When a Sn antisite on the Ag site in Ag1 O5 P1 Sn1 [C2/c, no. 15] is calculated with hybrid DFT (HSE06) (remark: further charges may be stable), the charge-state transition level (+/0) referenced to the VBM is 3.14 eV and the donor ionization energy (+/0) is 0.06 eV.
When a Bi antisite on the Al site in Al2 Bi1 Sb1 [I-42d, no. 122] is calculated with hybrid DFT (HSE06), the charge-state transition level (2+/+) referenced to the VBM is 0.16 eV, the charge-state transition level (2+/+) under the CBM is 1.10 eV, the charge-state transition level (+/0) referenced to the VBM is 0.55 eV and the donor ionization energy (+/0) is 0.72 eV.